{"formula": "LiGa4I5 (lithium gallium iodide)", "sg": "#79", "xc": "r2SCAN+rVV10", "Ga 4s electron count per atom (filled states)": 1.9, "mean energy of the filled gallium 4s states measured from the valence band edge [eV]": -3.88, "Ga 4p electron count per atom (filled states)": 1.1, "I 5p electron count per atom (filled states)": 5.2, "mean energy of the filled iodine 5p states measured from the valence band edge [eV]": -2.65}